DFT results

MgV2O4 (I41/a) / r²SCAN+U shifted to the HSE06 gap / threshold energy for direct absorption of 1 per micrometer: 2.97 eV / calculated onset–gap separation (E_onset − E_gap): 0.17 eV / threshold energy for direct absorption of 10 per micrometer: 3.00 eV / linear absorption coefficient (direct transitions, 589 nm): 0.00 per μm / maximum theoretical PV efficiency for a 0.5-micrometer-thick absorber (direct absorption only): 4.2 %
tetragonal Ba4ZnIn intermetallic (No. 123) / r²SCAN+rVV10 / η of the EFG at Zn: 0.00 / principal component of the electric field gradient at the indium site: -6.63 ×10²¹ V/m² / η of the EFG at In: 0.00 / magnitude of C_Q(In): 124 MHz / highest nuclear quadrupole resonance frequency of indium: 20.6 MHz